Simulation summary

- hexagonal 4H-SiC(0001) with one OH per top-layer Si, ordered monolayer of the silanetriol C10H7F17O3Si (O-H* + R-Si(OH)3 → O-Si(OH)2R* + H2O, R = 1H,1H,2H,2H-perfluorodecyl), 3.05 molecules per nm², 1 per cell: rev-vdW-DF2 (remark: not checked against measurements; on the hexagonally stacked one of this polytype's two terraces; the silanes aren't cross-linked; the reference surface relaxed to a lower form) reaction energy per molecule (from the uncoated surface and the gas, negative if favourable) -1.17 eV, reaction energy per area (from the uncoated surface and the gas, negative if favourable) -3.6 eV/nm²
- adsorbate-free Au (111) facet, surface Au atom (bonded to 9 Au, and to Al of the adsorbate; 0.1 Å above the adsorbate-free surface's top heavy atom; one of 2 alike) beside the adsorbed product of the step AlMe3 → AlMe2* + Me*, coverage 0.86 per nm²: RPBE ΔSCF on r²SCAN+rVV10 geometries (remark: its lab check passed, but had no case like this; the real surface's full reconstruction is left out; the product may have lower forms) core-level Au 4f7/2 binding energy (from the Fermi level, calibrated to one measured line) 83.94 eV, core-level Au 4f7/2 binding-energy shift (relative to the substrate's own line) 0.00 eV
- magnesium and vanadium co-doped zinc blende AlN, 8.33 at.% Mg and 4.17 at.% V on the cation sublattice, stress-free, one quasi-random Al42Mg4V2N48 cell: HSE06 on r²SCAN+rVV10 geometries (remark: this method missed its lab check) calculated band gap (counting any defect levels) 1.8 eV
- α-Al2O3 in R-3c, Mg on Al's site next to Mg on Al's site, in its lowest form at each charge: HSE06 (remark: the spin is unsure; the supercell may bias an open shell's anisotropy; not checked against measurements) lowest principal value of the elastic dipole (positive if it expands the crystal) (charge +1, Fermi level at the valence band top) 12.9 eV, middle principal value of the elastic dipole (positive if it expands the crystal) (charge +1, Fermi level at the valence band top) 18.4 eV, highest principal value of the elastic dipole (positive if it expands the crystal) (charge +1, Fermi level at the valence band top) 25.1 eV
- AlN(10$\bar{1}$0), otherwise clean, reaction In(CH3)2* → InCH3* + CH3* (decomposition of an adsorbed fragment; the group's CH3 moves to a surface Al atom that is three or more bonds from its site, and its In atom bonds to a surface N atom that is two bonds from its site) at two bonded surface atoms (Al-H and N-In(CH3)2), 1.23 nm² cell: r²SCAN+rVV10 change in the cell's outward dipole (with the products adsorbed, from the surface before the step) 0.23 e Å
- p(2×2)-O/Ir(111) (0.25 ML, fcc hollow), F atom (bonded to S; F-S 1.57 Å; one of 2 alike) of intact adsorbed SF4, coverage 0.98 per nm²: RPBE ΔSCF on r²SCAN+rVV10 geometries (remark: its lab check passed, but had no case like this; at best metastable, as a reacted form is lower) core-level F 1s binding energy (from the Fermi level, calibrated to one measured line) 686.08 eV
- gas-phase MeCp protonolysis Rh(MeCp)(1,3-cyclohexadiene) + PH$_3$ → Rh(PH$_2$)(1,3-cyclohexadiene) + MeCpH, MeCpH: 1-methylcyclopentadiene, chd: 1,3-cyclohexadiene: ωB97X-D3(BJ) Rh-C distance (reacting bond in the first reactant) 2.20 Å, Rh-C Mayer bond order (reacting bond in the first reactant) 1.85, Hirshfeld charge on the Rh in the first reactant 0.33 e, H-P distance (reacting bond in the second reactant) 1.42 Å, H-P Mayer bond order (reacting bond in the second reactant) 0.98
- InAs (F-43m) with Mn on 3.12% of the In sites (5.6×10²⁰ cm⁻³), periodic array of neutral dopants, at the undoped r2SCAN+rVV10 lattice: r2SCAN (remark: not checked against measurements) mean linear lattice strain if the cell were freed -0.182 %, linear lattice strain per dopant density -3.27 Å³, calculated change in the band gap from the dopants' lattice strain alone 0.030 eV
- subsurface interstitial N under the Al/Ni-terminated NiAl(110) surface, the most weakly bound atom of an adsorbed layer of 5.7 N atoms/nm² (4 per cell), with the others left on the surface, most stable site 2.15 to 4.3 Å deep: r²SCAN+rVV10 on rescaled rev-vdW-DF2 geometries (remark: the same calculation in rev-vdW-DF2 missed its lab check on pure metals) energy relative to N on the surface 0.45 eV
- a single In adatom on Zr(0001): PBEsol (remark: the same calculation in r2SCAN+rVV10 missed its lab check on metal adatoms) adsorption energy from the free atom (negative if bound) -3.203 eV
- gaseous RhCp(CO)(PMe3), name: carbonyl(cyclopentadienyl)(trimethylphosphine)rhodium: binary-encounter-Bethe (BEB) theory on G0W0 levels//ωB97X-D3(BJ) (remark: not checked against measurements) total electron-impact ionization cross section at 8 eV 0.474 Å², total electron-impact ionization cross section at 10 eV 1.95 Å², total electron-impact ionization cross section at 12 eV 3.85 Å², total electron-impact ionization cross section at 15 eV 7.65 Å², total electron-impact ionization cross section at 20 eV 15.5 Å², total electron-impact ionization cross section at 30 eV 26.5 Å²
- amorphous multicomponent oxide with In, Ga and Zn cations in a mole ratio of 2:1:3, 16 O atoms (those within 4 Å of the defect) at an O vacancy holding two H (charge 0; as two H on metals; the missing O was bonded to 4 In; nearest metals In at 2.2 Å, In at 2.3 Å, In at 2.4 Å, In at 2.8 Å and Zn at 3.0 Å): r2SCAN (remark: not checked against measurements; a learned potential made the glass) mean initial-state O 1s binding-energy shift (relative to the same atoms without the defect) 0.14 eV
- indium monophosphide (InP), P–P complex (PIn–PIn), charge -1, spin 1/2, about C1 symmetry, nucleus: In with 4 P at 2.55 to 2.57 Å, 3.74 Å from the atom with the most spin: HSE06 (remark: this charge is never the stable one) net spin on the atom (in its Voronoi cell) 0.024 electrons, net s spin on the atom (in its PAW sphere) 0.008 electrons, net p spin on the atom (in its PAW sphere) 0.008 electrons, net d spin on the atom (in its PAW sphere) 0.005 electrons
- anatase titanium(IV) oxide, N substituting for O (NO), net spin 1 μB at charge +2 and 0 μB at charge +1, in a metastable form at charge +2: HSE06 (remark: one charge is never the lowest (negative U); the host also self-traps holes; such energies were too low in their lab check) vertical emission energy if radiative (hole capture at charge +1) 1.14 eV
- Co(0001) surface, no adsorbates or surface termination groups, reaction Co(C5H5)(CO)* → Co(C5H5)* + CO* (further dissociation; following CoCp(CO)2 → Co(C5H5)(CO)* + CO*; the grafted Co is bonded to four Co of the surface), 0.84 nm² cell: r²SCAN+rVV10 Co-C distance at the transition state (a bond that the reaction breaks) 2.62 Å, lower bound on the transition state's imaginary frequency 77 cm-1
- gaseous NbF4(NHtBu), name: (tert-butylamido)tetrafluoroniobium: G0W0@ωB97X-D3(BJ)//ωB97X-D3(BJ) (remark: not checked against measurements) binding energy of occupied level 13 (counted from the highest, with levels of like energy grouped) 15.5 eV, binding energy of occupied level 14 (counted from the highest, with levels of like energy grouped) 15.7 eV, binding energy of occupied level 15 (counted from the highest, with levels of like energy grouped) 15.9 eV, binding energy of occupied level 16 (counted from the highest, with levels of like energy grouped) 16.2 eV, binding energy of occupied level 17 (counted from the highest, with levels of like energy grouped) 16.3 eV, binding energy of occupied level 18 (counted from the highest, with levels of like energy grouped) 16.6 eV
- one S atom on free-standing pristine monolayer 1H-WSe2, at a site where it displaces an atom of the sheet: r²SCAN+rVV10 (remark: bonds of the sheet break open) distance from the sheet's mid-plane 1.44 Å, lateral distance from the defect's centre 1.91 Å, shortest distance from the guest S to the sheet's Se 2.12 Å, shortest distance from the guest S to the sheet's W 2.41 Å
- Si-O bond rupture in Si(OH)$_3$-OH induced by OH⁻ in aqueous solution, no further explicit waters, etchant at 1 mol/L, associative path: r²SCAN-D4/SMD//B3LYP-D4 (remark: this method missed its lab check; with so few waters the barrier may be far off) Gibbs energy barrier at 25 °C (largest rise from the reactants or any minimum reached first) 57.7 kJ/mol, log10 of the Eyring rate per bond in s⁻¹ (25 °C, 1 mol/L of etchant) 2.7
- amorphous In-Ga mixed oxide with a molar In-to-Ga ratio of 3:1, O atom (bonded to 3 In and 1 Ga; 3.04 Å from the defect) at interstitial H (charge -1; as a hydroxyl; nearest metals Ga at 2.4 Å, In at 2.6 Å, In at 2.7 Å, In at 2.8 Å and In at 2.9 Å): HSE06 on r²SCAN geometries (remark: such values missed their lab check; a learned potential made the glass; metals trap two of the electrons, and in HSE06 such forms are almost never as stable as charge +1; includes a lasting rearrangement of the glass) quadrupole coupling C_Q of ¹⁷O -2.89 MHz
- amorphous Ta$_2$O$_5$ network, one triplet O2 molecule: transition-state theory on r²SCAN on r²SCAN+rVV10 geometries (remark: not checked against measurements; a learned potential made the glass; the search can miss sites where the gas takes an electron or reacts; uncertain by an order of magnitude or more; a real film may be far more permeable; in some cells the barrier is only a lower bound for its path, or one of the path's saddles is unconfirmed, so the barrier may be too low, or a lower path may be missing, or the gas only turns or shifts at the saddle, or the top is approximate, as no saddle converged) log10 of the permeability in mol/(m s Pa) (dilute gas, 25 °C, median over 5 cells) -56.1, log10 of the permeability in mol/(m s Pa) (dilute gas, 200 °C, median over 5 cells) -41.2, log10 of the permeability in mol/(m s Pa) (dilute gas, 400 °C, median over 5 cells) -33.6
- amorphous multicomponent oxide with In, Ga and Zn cations in a mole ratio of 1:1:4, Ga atom (bonded to 5 O; 3.84 Å from the defect) at an O vacancy (charge 0; the missing O was bonded to 4 Zn; nearest metals Zn at 1.6 Å, Zn at 1.7 Å, Zn at 1.8 Å, Zn at 1.8 Å and Ga at 3.5 Å): r2SCAN (remark: such values missed their lab check; a learned potential made the glass) quadrupole coupling C_Q of ⁷¹Ga -23.2 MHz, field-gradient asymmetry η 0.39
- hydroxylated m-HfO$_2$($\bar{1}$11) with 2.3 terminal and 2.3 bridging OH groups per nm², band of the rock of CH3 bonded to S (2 modes per cell) at the reacting site after the step OH* + MeSO3H → O3SMe* + H2O, 1.3 nm² cell: PBEsol (remark: not checked against measurements; the product may have lower forms; rough, from few k-points) infrared intensity (per cell, summed over both in-plane directions) 3.2 km/mol
- an As vacancy near the interface of Al2O3 on In-terminated InAs(001), 2.0 Å into the InAs from interface 1, the upper cation-terminated (001) face of InAs against Al2O3, at a site bonded to 4 In: HISS (remark: one site in one model; one charge is only metastable; includes a wider rearrangement of the stack; not converged with the cell's size; the same calculation in HSE06 missed its lab check) transition level above valence band of InAs (-2/-3) 1.35 eV
- zinc-blende GaAs in F-43m, Si on As's site next to a vacancy of As, charge -1, spin 1/2, about C1 symmetry, nucleus: Ga with 4 As at 2.44 to 2.46 Å, 4.12 Å from the atom with the most spin: PBEsol on HSE06 geometries (remark: this charge is never the stable one) net spin on the atom (in its Voronoi cell) 0.027 electrons